Calculated properties

[HSE06 with spin–orbit coupling] interface of AlSb with AlxGa1−xSb (x = 0.5625), coherently strained to (001)-oriented GaSb: electron barrier from the first layer into the second = -0.025 eV, hole barrier from the first layer into the second = -0.199 eV, calculated first layer's gap = 1.456 eV, calculated second layer's gap = 1.232 eV